## Ti2W2MoS10, ultrathin sheet
hybrid DFT (HSE06) results
ionization potential (IP): 6.50 eV